* Ga2Al3As5 (space group Cm), (010) surface, 6.0 Å film: HSE03 CBM depth below vacuum 4.83 eV
* BaAg2SiSe2Te2(100) slab (space group C2), 3.7 Å slab: SevenNet-l3i5 (machine-learned potential) surface energy 0.15 J/m2
* Hf6RuAl2 (space group P-62m), neutral Hf-site vacancy (V_Hf) (13-fold site), 27-site supercell, all Δμ = 0 relative to the elemental phases: PET-OMAD-S (machine-learned potential) E_form 2.77 eV
* Ta3MoAsP3 (space group Amm2), neutral Ta-site vacancy (V_Ta) (next to 2 As and 4 P), 24-site supercell, all Δμ = 0 relative to the elemental phases: DFT-HSE06 (remark: doubtful: it includes the strain energy of another functional's geometry) E_form 4.06 eV
* cuprous oxide (Cu2O) (space group Cmcm), (110) surface, 13.1 Å slab: DFT-PBEsol ionization energy 5.48 eV; vs expt.: Cu2O (Pn-3m): ionisation energy = 5.15 eV (photoemission threshold)
* IST (In3SbTe2) (space group C2/m), P on the Te site (P_Te), substitution level 1/10: PBEsol+D3 mean density of states in a window of roughly ±0.4 eV centred on E_F 0.301 states/eV per atom
* BeZn3TeS3 (space group R3m): DFT-r2SCAN hole effective mass (harmonic mean over directions) 0.412 m_0, G_VRH 37.78 GPa, isotropic Young's modulus in the Voigt–Reuss–Hill (VRH) scheme 96.80 GPa, largest normal-mode wavenumber at the simulation cell's Brillouin-zone center 504.2 cm⁻¹, BeZn3Te4–BeZn3S4 mixing energy (P-43m endmembers as reference) 61.49 meV per atom, Poisson's ratio (Voigt–Reuss–Hill average) 0.281
* Mn3Fe4Co2Ni (space group Pmmm), (110) surface, 6.0 Å film: DFT-PBEsol (remark: doubtful) magnetic moment per atom 1.00 μB per atom
* Mg2AgF5 (space group Cmcm): DFT (LDA) ΔH_f -3.09 eV/atom
* MgFe3O5 (space group Cmcm): HLE17 (remark: not the ground state) magnetic moment per atom 1.56 μB per atom
* magnesium oxide (MgO) (space group P63mc), (11-20) surface, 4.9 Å slab: SCAN (remark: doubtful: it includes the strain energy of another functional's geometry) surface energy 1.57 J/m2; vs expt.: MgO (Fm-3m): surface energy = 1.2 J/m² (298 K)
* CuCr5Se8 (space group I-4m2): DFT-PBEsol unit-cell parameter a 7.308 Å, c-axis length 10.30 Å